Task: estimate the HSE06 result for Mn at the Sc position in ScAl$_2$Si$_2$ (P$\bar{3}$m1) (dopant: Mn, 11.1%).
Answer: density of states within about 0.4 eV of the Fermi energy 0.243 states/eV per atom, spin polarisation of the electronic states near the Fermi level -0.86 %, net magnetic moment of the simulation cell (spin only) 4.607 μB and maximum spin magnetic moment on a single atom 4.479 μB

Q: What does SOGGA give for vanadium at the Co position in B2 cobalt monoaluminide (Pm$\bar{3}$m) (1 in every 16 substituted)?
A: The density of states within about 0.4 eV of the Fermi energy is 0.502 states/eV per atom, the spin polarisation of the electronic states near the Fermi level is 8.79 %, the net magnetic moment of the simulation cell (spin only) is 3.416 μB and the maximum spin magnetic moment on a single atom is 1.789 μB.